Computed values

Compound, Symmetry, System, Method, Ionization energy [eV]
CdHg₄S₂Se₃, Imm2, "(100)-oriented surface, 8.5 Å slab", r²SCAN+D3(BJ), 5.7